First-principles data

With r2SCAN, we obtain for cubic ZnS (F-43m) with Ga on 6.25% of the Zn sites (1.6×10²¹ cm⁻³) (periodic array of neutral dopants, at the undoped r2SCAN lattice, no spin-orbit coupling) (remark: not checked against measurements; its carriers are neither clearly free nor bound) a theoretical band centre of the majority-spin Ga s impurity band in the band gap above the VBM of 2.58 eV, a theoretical majority-spin Ga s gap-level bottom above the VBM of 2.30 eV, a theoretical highest energy of the majority-spin Ga s-like gap state above the top of the valence band of 2.64 eV, a fractional occupation of the majority-spin Ga s level within the gap of 97 % and a share on Ga of the majority-spin Ga s level in the gap of 39 %.